PBEsol gives a (100)-oriented Co1 Ge1 Hf1 surface [Pnma, No. 62] (16.0 Å slab) a work function of 4.77 eV.
r²SCAN+D3(BJ) gives Te substituting for I in SrCaNI [P63mc] (1 in 8) (remark: doubtful: the moment doesn't fit the electron count, so bands are partly filled on this k-mesh) a calculated widest band gap in the vicinity of the Fermi level of 2.247 eV and a calculated energy gap between occupied and unoccupied states of 0.000 eV.
HSE06 gives a Bi-on-Te substitution (next to 1 Hg and 3 Zn) in Hg1 Se1 Te3 Zn3 [P3m1, No. 156] (1-in-12 replacement) an energy of substitution of 1.96 eV.
SevenNet-l3i5+D3(BJ) (machine-learned potential) gives a (010)-oriented As2 Cs2 In2 O1 surface [C2/m, No. 12] (8.7 Å slab) an E_surf of 0.46 J m-2.
r²SCAN+D3(BJ) predicts that a two-dimensional crystal of S4 Sn1 W1 [C2/m, No. 12] (4 monolayers) has a work function of 6.03 eV.
WC gives a Ti-on-Co substitution in B2 CoSi (dopant: Ti, 25%) a density of states within about 0.4 eV of the Fermi energy of 0.710 states/eV per atom, a spin polarisation in the vicinity of the Fermi level of -15.02 %, a total spin magnetic moment of the cell of 1.051 Bohr magnetons and a maximum site-projected spin moment of 0.389 Bohr magnetons.
r²SCAN predicts that a (11-20)-oriented Hg1 O2 Zn1 surface [R-3m, No. 166] (9.6 Å slab) has an E_surf of 0.52 J m-2.
DD-r²SCANH+SOC predicts that Cd3 Hg1 Se4 [Pmn21, No. 31] has a calculated widest band gap in the vicinity of the Fermi level of 1.223 eV and a calculated energy gap between occupied and unoccupied states of 1.223 eV.
HSE06 predicts that Ag1 Bi1 In1 [F-43m, No. 216] has a calculated bandgap of 0.00 eV.
PBEsol gives Ga1 Ir2 Ti1 [I4/mmm, No. 139] a bulk modulus K of 255 GPa.
r²SCAN predicts that Fe2 Mn1 Ni1 [R-3m, No. 166] (remark: doubtful) has a heat of formation of 0.08 eV per atom.
LDA gives a sheet of PbMn2I6 [C2/m] (2 layers) (remark: doubtful: the k-points may have missed a band edge, or a crossing of bands) an E_vac − E_CBM of 4.01 eV.